First-principles data

| Compound | Symmetry | Method | Remark | Energy relative to the composition-weighted average of BiSbO3 and InSbO3 in their Pna21 forms [meV per atom] |
|---|---|---|---|---|
| InBiSb2O6 | Pc | DFT-r2SCAN | doubtful: the cell and its end members may not have kept one structure | 23.80 |
| In3BiSb4O12 | P1 | DFT-PBEsol | doubtful: the cell and its end members may not have kept one structure | 14.91 |